DFT results

At the MACE-MPA-0 (machine-learned potential) level, intermetallic AgPdCuSn (No. 119) (remark: without LO-TO splitting) shows a top zone-centre optical mode of 165 cm⁻¹.
According to PET-OMat-S (machine-learned potential), intermetallic MgZrPdZn (No. 216) has a speed of sound (longitudinal, polycrystalline) of 4.817 km/s, a S-wave velocity of the polycrystalline material of 2.459 km/s and a θD from the mean sound velocity of 315.3 K.